Simulation summary

r2SCAN+rVV10 shifted to the HSE06 gap gives the lead gallium chloride Pb3GaCl7 (C2/m) a static index of refraction (electronic only) of 2.10, a high-frequency dielectric constant of 4.40, an index of refraction at 589 nm of 2.18, a long-wavelength refractive-index anisotropy of 0.074, a birefringence at 589 nm of 0.088 and an Abbe number of 19.
r2SCAN+rVV10 gives the barium cerium uranium phosphide Ba3Ce2UP6 (C2/m) an E_f of -1.4 eV/atom.
DFT-r2SCAN predicts that the calcium silver germanide Ca3AgGe3 (Cmcm) has an E_f of -0.6 eV/atom.
DFT-r2SCAN gives TaNi4Rh intermetallic (F-43m) an elastic constant C11 of 419 GPa, an elastic constant C12 of 171 GPa and an elastic constant C44 of 133 GPa.
DFT-r2SCAN predicts that Sc2Cu7 (R-3m) has a mean Bader charge on scandium atoms of 1.58 e and a mean Bader charge on copper atoms of -0.45 e.
r2SCAN+U gives the sodium lutetium iron oxide NaLuFeO3 (Cmcm) an energy above hull (E_hull) of 236 meV per atom and a mass per unit volume of 5.36 g/cm3.
DFT-HSE06 predicts that Pt2RhIn (I4/mmm) has a calculated electronic band gap of 0.0 eV.
r2SCAN with spin–orbit coupling gives the barium cerium beryllium arsenide Ba2CeBe2As4 (C2/m) a VB spin splitting of 0.00 meV, a valence-band spin-splitting coefficient α of 0.00 eV Å, a conduction-band spin splitting of 0.00 meV and a linear spin-splitting coefficient of the conduction band of 0.00 eV Å.